Simulation summary

H-elimination step cyclo[C(CHCH)CCHCHCHCH]* → cyclo[C(CHCH)CCCHCHCH]* + H* on an Mo(321) slab
functional: r2SCAN+rVV10//rev-vdW-DF2
remark: the same calculation in rev-vdW-DF2 missed its lab check
activation barrier from the adsorbed reactant: 0.16 eV

the reaction Ru(CO)2* → Ru(CO)* + CO* on Ru(0001) precovered with 11.8 O per nm², 1.02 nm² cell
functional: RPBE//rev-vdW-DF2
remark: the barrier may be too high, as the path starts above the reactants' lowest state; the saddle has no imaginary mode on a rigid slab; the barrier may be too low, as DFT didn't follow the whole path
activation barrier from the adsorbed reactant: 1.00 eV
reverse activation barrier from the separately adsorbed products: 1.21 eV
energy of the transition state less that on the clean surface, both relative to the gas: 1.85 eV